DFT results

Q: What does RPBE//rev-vdW-DF2 give for Ru(acac)2(CO)$_2$* → Ru(acac)(CO)$_2$* + acac* on Ru(0001)/Si (12.6 Si per nm²) (1.59 nm² cell, acac: acetylacetonate) (remark: the layer has a lower arrangement that the search missed; the search may have missed a lower arrangement of the layer; the path may rise further; only an estimate, as no saddle converged)?
A: The apparent activation barrier, referenced to the gas-phase reactant is 2.42 eV.

Task: estimate the RPBE//rev-vdW-DF2 result for Si$_3$H$_8$* → SiH$_3$SiH$_2$SiH$_2$* + H* on tetragonal MoSi$_2$(112), Si-terminated, 4.0 PF$_3$ nm⁻² precoverage (surface cell area 1.24 nm²) (remark: the layer has a lower arrangement that the search missed; the surface itself rearranges; counts from the reactant's rearranged layer; the top may be too high, as its layer is in a higher form than the reactant's; the search may have missed a lower arrangement of the layer).
Answer: apparent activation barrier, referenced to the gas-phase reactant 0.76 eV and change in apparent activation energy relative to the clean surface, both measured from the gas phase 0.02 eV

Task: estimate the r²SCAN+rVV10//rev-vdW-DF2 result for the reaction Cu(dmap)2* → Cu(dmap)* + dmap* on Al-terminated θ-CuAl2(001) precovered with 2.7 CH3CH(CH2)CH3 per nm² (1.83 nm² cell, dmap: 1-dimethylamino-2-propoxide) (remark: the same calculation in rev-vdW-DF2 missed its lab check on clean surfaces' barriers; the surface itself rearranges; the layer rearranges into a higher form than its reference, and a lower one may exist; the search may have missed a lower arrangement of the layer; any barrier to entering the layer is left out).
Answer: apparent activation barrier, referenced to the gas-phase reactant -4.60 eV

Q: What does optB88-vdW//rev-vdW-DF2 give for the reaction TiCl4* → TiCl3* + Cl* on Al-terminated γ-TiAl(110) precovered with 8.8 Cl per nm² (surface cell area 1.37 nm²) (remark: the same calculation in rev-vdW-DF2 missed its lab check on clean surfaces' barriers; the layer has a lower arrangement that the search missed; the surface itself rearranges; the layer rearranges into a higher form than its reference, and a lower one may exist; the search may have missed a lower arrangement of the layer; may include a further rebuilding of the surface; the layer is metastable; only an estimate, as no saddle converged)?
A: The apparent activation barrier, referenced to the gas-phase reactant is 2.21 eV.

Q: What does optB88-vdW//rev-vdW-DF2 give for the reaction Mo(CH2CHCH2)Cp(CO)2* → MoCp(CO)2* + CH2CHCH2* on Mo(321) precovered with 1.8 (Cp) per nm² (1.67 nm² cell) (remark: the same calculation in rev-vdW-DF2 missed its lab check on clean surfaces' barriers; the barrier may be far too high, as the path may not begin at the reactant's lowest pose; DFT didn't follow the whole path)?
A: The apparent activation barrier, referenced to the gas-phase reactant is -4.14 eV.

Q: What does RPBE//rev-vdW-DF2 give for the reaction Ni(CH2CHCH2)(Cp)* → Ni(cyclo[CCHCHCHCH])(CH2CHCH2)* + H* on Ni-terminated δ-Ni2Si(100) (axes b < a < c) precovered with 3.8 Cl per nm² (surface cell area 1.05 nm²) (remark: the layer rearranges into a higher form than its reference, and a lower one may exist)?
A: The apparent activation barrier, referenced to the gas-phase reactant is 1.67 eV.

Task: estimate the RPBE//rev-vdW-DF2 result for CH$_3$OH* dissociation to CH$_2$OH* + H* on PF$_3$/Ir(111) with 2.9 PF$_3$ species/nm² (surface cell area 1.03 nm²) (remark: any barrier to entering the layer is left out).
Answer: apparent activation barrier, referenced to the gas-phase reactant 0.79 eV

Task: estimate the r²SCAN+rVV10//rev-vdW-DF2 result for the elementary reaction Si$_3$H$_8$* → SiH$_3$SiH$_2$SiH$_2$* + H* on Si-terminated WSi$_2$(112) (tetragonal phase) at a preadsorbed Si coverage of 14.5 nm⁻² (surface cell area 1.24 nm²) (remark: the same calculation in rev-vdW-DF2 missed its lab check on clean surfaces' barriers; the barrier may be far too high, as the path may not begin at the reactant's lowest pose; the search may have missed a lower arrangement of the layer).
Answer: apparent activation barrier, referenced to the gas-phase reactant -0.15 eV and change in apparent activation energy relative to the clean surface, both measured from the gas phase 0.11 eV

Task: estimate the rev-vdW-DF2 result for the SiH$_3$N(CH$_3$)$_2$* → SiH$_2$N(CH$_3$)$_2$* + H* step on Si-terminated CoSi$_2$(111) at an N,N'-diisopropylacetamidinate (iPr-amd) precoverage of 1.3 nm⁻² (1.49 nm² cell, iPr-amd: N,N'-diisopropylacetamidinate) (remark: this method missed its lab check on clean surfaces' barriers; any barrier to entering the layer is left out).
Answer: apparent activation barrier, referenced to the gas-phase reactant 0.21 eV

Q: What does rev-vdW-DF2 give for the reaction TaI5* → TaI4* + I* on Al-terminated Al3Ta(110) precovered with 5.0 C2H5 per nm² (1.4 nm² cell) (remark: this method missed its lab check on clean surfaces' barriers; the layer rearranges into a higher form than its reference, and a lower one may exist; any barrier to entering the layer is left out)?
A: The apparent activation barrier, referenced to the gas-phase reactant is -0.28 eV.

Task: estimate the rev-vdW-DF2 result for the reaction SiHCl3* → SiHCl2* + Cl* on Si-terminated TaSi2(10-12) precovered with 17.7 Ta per nm² (1.53 nm² cell) (remark: this method missed its lab check on clean surfaces' barriers; the layer has a lower arrangement that the search missed; the saddle is mainly another motion than the bond's breaking; further bonds break past the saddle).
Answer: apparent activation barrier, referenced to the gas-phase reactant -0.89 eV

Task: estimate the r²SCAN+rVV10//rev-vdW-DF2 result for the reaction CH3OH* → CH2OH* + H* on Rh(211) precovered with 1.7 (Cp) per nm² (1.78 nm² cell) (remark: the same calculation in rev-vdW-DF2 missed its lab check on clean surfaces' barriers; the search may have missed a lower arrangement of the layer; any barrier to entering the layer is left out; the slab's lower magnetic state isn't used).
Answer: apparent activation barrier, referenced to the gas-phase reactant -0.39 eV